compound & case & theory & remark & activation energy for molecular desorption from the Arrhenius equation at 250 °C [eV] & log10 of the first-order rate constant for molecular desorption in s⁻¹ at 150 °C & log10 of the first-order rate constant for molecular desorption in s⁻¹ at 250 °C & log10 of the first-order rate constant for molecular desorption in s⁻¹ at 350 °C \\
\hline
amorphous HfO2 surface bearing 6.7 OH groups per nm² & HfCl4 adsorbed on a full inhibitor layer of phenylphosphonic acid (bound by PhPO3H2 + OH* → PC6H5O3* + H* + H2O; 3.3 per nm²), 1.19 nm² supercell & transition-state theory on rev-vdW-DF2//r2SCAN+rVV10 & not checked against measurements; it binds more strongly between the inhibitors; one patch of a glass that a learned potential made; rates may be too high at low temperature; with estimated vibrations & 0.84 & 8.8 & 10.7 & 12.0 \\